| Compound | Space group | Case | Functional | Remark | Result |
|---|---|---|---|---|---|
| Y2Pt3Al5 | Cmc21 | - | r²SCAN | - | G 49 GPa; Young's modulus 130 GPa |
| CsInBi2Sb2 | Pnma | - | HSE | - | calculated minimum direct band gap 0.45 eV |
| Cs2ZnSnTe4 | C2/c | temperature: 300 | Boltzmann equation in PET-MAD, on a structure that the potential relaxed and DFT didn't | - | off-diagonal fraction κOD/κL at 300 K (phonon Boltzmann transport, MLFF) 39.56 %; proportion of heat-carrying phonon scattering due to 4-phonon interactions at 300 K (Peierls-Boltzmann equation, machine-learning force field) 14.2 %; phonon MFP at 50% of cumulative κL at 300 K from the Boltzmann transport equation with an MLIP 12.4 nm; κ_lat (a axis, 300 K, MLIP-BTE) 0.31 W/(m·K); b-axis lattice thermal conductivity at 300 K (machine-learned interatomic potential, phonon BTE) 0.30 W/(m·K); phonon thermal conductivity along the c axis at 300 K from the BTE with an ML potential 0.18 W/(m·K) |
| CaAl3 | R-3m | (01-15) face | r²SCAN | - | surface energy γ 0.92 J/m2 |
| HfTa6Fe8Sb7 | R3 | - | r²SCAN | - | largest atom-resolved magnetic moment 2.43 μB; spontaneous magnetization 0.00 T; E(lowest non-FM order) − E(FM) -25 meV per magnetic atom |
| GePoO4 | I41/a | temperature: 900, bands: hse06, carriers: electrons, doping: 19 | phonons at Γ and the response to a field (r²SCAN) | - | static dielectric constant used in AMSET 40.5; effective polar-mode energy Epo 59 meV |
| La3Th4N7 | R3 | - | r²SCAN | - | atomic volume 17.8 Å^3/atom |
| dolomite-type BaTi(BO3)2 | R-3 | - | r²SCANh | - | calculated E_gap 3.89 eV |
| Bi3Ni2Sb3O14 | C2 | - | r²SCAN+U | - | calculated minimum direct band gap 2.67 eV |
| FeB4 | Pnnm | double counting: fixed, bands: r2scan, kelvin: 600, wavelength: 5000 | r²SCAN+DMFT at 600 K with a fixed double counting, paramagnetic, from the conductivity under 0.5 eV | - | DMFT plasma frequency from the optical conductivity below 0.5 eV 3.47 eV |
| LaIr2BeSi | I4mm | - | r²SCAN | - | atomic volume 17.2 Å^3/atom |
| NbPtGa | F-43m | - | r²SCAN | - | atomic volume 18.2 Å^3/atom |
| RbVCl6 | C2/c | (133) face | r²SCAN+rVV10 | - | surface energy γ 0.19 J/m2 |
| TaW | P4/nmm | - | r²SCAN | - | net magnetic moment μ 0.00 μB/atom |
| TaNiIr | Pnma | (013) face, non-spin-polarized | r²SCAN | - | surface energy γ 2.43 J/m2 |
| Fe2Co | I4/mmm | (101) surface | r²SCAN | - | work function 3.99 eV |
| LuB | P6/mmm | - | r²SCAN+rVV10 | - | net magnetic moment μ 0.00 μB/atom |
| Pd2Pt | C2/m | - | optB86b-vdW | - | net magnetic moment μ 0.00 μB/atom |
| InAlO3 | Pnma | - | r²SCAN, harmonic | - | lowest Γ-point optical phonon frequency (r2SCAN, negative if imaginary) 101 cm^-1; ω_max(Γ) (r2SCAN, no LO-TO splitting) 705 cm^-1; minimum r2SCAN phonon frequency at cell-doubling zone-boundary points (negative if imaginary) 89 cm^-1; max. imag. phonon freq. (r2SCAN, listed as negative, 0 if none) 0 cm^-1; maximum phonon frequency (r2SCAN) 759 cm^-1; r²SCAN mean phonon frequency 402 cm^-1 |
| ZnMnO3 | R3c | - | r²SCAN | - | G 111 GPa; Young's modulus 286 GPa |
| CaYH4 | P4/mmm | - | r²SCAN | - | atomic volume 12.3 Å^3/atom |
| ordered Ga0.875Al0.125Sb0.5As0.5 | P-42m | (001) face | r²SCAN+rVV10 | - | surface energy γ 0.93 J/m2 |
| NdRhTe | F-43m | temperature: 300 | Boltzmann equation in r²SCAN+rVV10 | - | directionally averaged lattice thermal conductivity κL at 300 K from the r2SCAN phonon BTE 3.80 W/(m·K); smallest principal value of the lattice thermal conductivity tensor at 300 K from the Boltzmann transport equation with r²SCAN 3.80 W/(m·K); r2SCAN Boltzmann-transport lattice thermal conductivity anisotropy (highest/lowest direction) at 300 K 1.00; mean phonon Γ/ω (r2SCAN+vdW, 300 K) 1.4 %; ratio of coherence conductivity κc to total lattice thermal conductivity κL at 300 K (BTE with the r2SCAN functional) 2.14 % |
| GeV3O9 | Cc | - | r²SCAN+U | the magnetic order is undecided | net magnetic moment μ 0.08 μB/atom |